Computed values

## initially bare Mo(110), then modified (added H: 21.5 per nm²), recoil ejection of Mo from the surface, kick along the outward normal to the Mo atom, which has 10 Mo-Mo and 4 Mo-H bonds to the surface and lies 1.17 Å below the highest atom, 0.84 nm² cell at 0 K, one trajectory after a recoil of 10.13 eV
r2SCAN molecular dynamics results
perpendicular kinetic energy E_⊥ of Mo at 13.22 fs: 8.59 eV
perpendicular kinetic energy E_⊥ of Mo at 23.97 fs: 7.85 eV
perpendicular kinetic energy E_⊥ of Mo at 37.17 fs: 6.79 eV
perpendicular kinetic energy E_⊥ of Mo at 52.57 fs: 5.55 eV
perpendicular kinetic energy E_⊥ of Mo at 67.97 fs: 4.20 eV
perpendicular kinetic energy E_⊥ of Mo at 85.57 fs: 2.59 eV